crystal; space group; case; functional; remark; result
YSc2Ga2N5; Imm2; -; DFT (r2SCAN); -; harmonic mean of the directional hole effective masses 0.440 m0
HfSn2SiO8; Cmmm; under biaxial strain of +1.5% in the (001) plane; DFT-PBEsol; -; "harmonic mean of the directional hole effective masses 1.816 m0; elastic strain energy 5.057 meV atom⁻¹; avg. in-plane stress (+ = tension) 5.106 GPa"
CdZnGa4O8; F-43m; -; DFT (LDA); doubtful; harmonic mean of the directional hole effective masses 2.073 m0
silicon disulfide; -; 2D slab, lattice parameters set to GeS2 values; DFT-PBEsol; -; harmonic mean of the directional hole effective masses 0.709 m0
ordered Ga0.125Al0.875P; Pm; +1% uniaxial strain parallel to [010]; DFT (LDA); -; harmonic mean of the directional hole effective masses 0.406 m0
Sr2HfPbO6; P4/mmm; -; vdW-DF-cx; -; harmonic mean of the directional hole effective masses 0.664 m0
BaSnHfTiO6; F-43m; -; RPBE; -; harmonic mean of the directional hole effective masses 0.903 m0
ordered Sn0.5Ge0.5O2; Pmn21; under uniaxial strain of +1.5% in the [100] direction, other dimensions fixed; DFT-PBE; -; "harmonic mean of the directional hole effective masses 1.529 m0; elastic strain energy 2.907 meV atom⁻¹; uniaxial stress σ (positive in tension) 5.811 GPa"
zircon-type ZrSiO4; -; -; DFT-PBEsol; doubtful: the k-points may have missed a band edge, or a crossing of bands; harmonic mean of the directional hole effective masses 2.323 m0
cubic rubidium hexabromostannate; -; under biaxial strain of +0.5% in the (110) plane; DFT-PBE; doubtful; harmonic mean of the directional hole effective masses 1.345 m0
Rb3CsCl3I; Pm-3m; -; DFT-PBE; -; harmonic mean of the directional hole effective masses 1.473 m0
ordered ZnS0.5Se0.5; P-4m2; under biaxial strain of +1.5% in the (001) plane; DFT-PBE; -; "harmonic mean of the directional hole effective masses 0.287 m0; elastic strain energy 2.140 meV atom⁻¹; avg. in-plane stress (+ = tension) 1.173 GPa"
Bi2TiWO8; C2; +1.2% uniaxial strain parallel to [010]; DFT-PBE; -; "harmonic mean of the directional hole effective masses 0.746 m0; elastic strain energy 0.289 meV atom⁻¹; uniaxial stress σ (positive in tension) 0.848 GPa"
ZrSnS3Se; P3m1; under biaxial strain of +1.5% in the (0001) plane; rev-vdW-DF2; -; harmonic mean of the directional hole effective masses 0.329 m0
θ-Al2O3; C2/m; +1.6% biaxial strain in the (001) plane; SCAN; -; harmonic mean of the directional hole effective masses 3.889 m0
rhombohedral perovskite mercury titanate; R-3c; -1% uniaxial strain parallel to [1-100]; DFT-PBE; -; harmonic mean of the directional hole effective masses 3.667 m0
ordered Hf0.25Zr0.75S2; C2/c; -; DFT-PBE; -; harmonic mean of the directional hole effective masses 0.332 m0
K3TaO8; I-42m; +1.5% biaxial strain in the (001) plane; DFT-PBEsol; doubtful: two programs disagree under PBEsol; harmonic mean of the directional hole effective masses 3.981 m0
ordered Mg0.25Zn0.75O; R3m; under biaxial strain of -0.5% in the (10-10) plane; DFT-PBE; -; "harmonic mean of the directional hole effective masses 0.583 m0; elastic strain energy 0.418 meV atom⁻¹; avg. in-plane stress (+ = tension) -0.936 GPa"
InGa2P3; Cmc21; -; PW91; -; harmonic mean of the directional hole effective masses 0.189 m0
sodium lanthanum titanate; I-42m; -; DFT-PBE; doubtful; harmonic mean of the directional hole effective masses 1.994 m0
SnSi7Ge8; Cm; -; DFT (r2SCAN); -; harmonic mean of the directional hole effective masses 0.138 m0
ZrSnS4; -; 2D slab, uniaxially strained in-plane by +2%, normal to a shortest lattice vector, remaining dimensions unchanged; DFT-PBE; doubtful: the gap is so narrow that the bands may be inverted; harmonic mean of the directional hole effective masses 0.355 m0
titanium orthosilicate; Cmmm; -; DFT (LDA); -; "harmonic mean of the directional hole effective masses 1.727 m0; Voigt–Reuss–Hill shear modulus 154.7 GPa; aggregate Young's modulus Y (VRH) 391.0 GPa"
Sn3S4Se2; -; 2D slab, +1.5% in-plane biaxial strain; DFT-PBE; -; harmonic mean of the directional hole effective masses 0.478 m0
K2PtC2; P-3m1; +3% uniaxial strain parallel to [11-20]; DFT (r2SCAN); doubtful; harmonic mean of the directional hole effective masses 0.472 m0
ZnSc2SiO6; I4/m; -; GLLB-SC; doubtful; harmonic mean of the directional hole effective masses 1.289 m0
vacancy-ordered double perovskite cesium tellurium chloride; -; under biaxial strain of -1% in the (001) plane; DFT (LDA); doubtful; harmonic mean of the directional hole effective masses 2.064 m0
Li2TaAsO6; R-3; lattice parameters set to Li2TaNbO6 values; PBE+U; -; harmonic mean of the directional hole effective masses 7.297 m0
chlorargyrite (silver chloride); -; pressurized to 4 GPa; r²SCAN+D3(BJ); -; harmonic mean of the directional hole effective masses 0.634 m0
Mg2ZnO3; P-3m1; under biaxial strain of -1.2% in the (0001) plane; DFT (r2SCAN); -; "harmonic mean of the directional hole effective masses 1.095 m0; elastic strain energy 3.672 meV atom⁻¹; avg. in-plane stress (+ = tension) -4.944 GPa"
glaserite-type K3NaSe2O8; P-3m1; +1.5% uniaxial strain parallel to [1-100]; DFT (r2SCAN); doubtful; harmonic mean of the directional hole effective masses 4.388 m0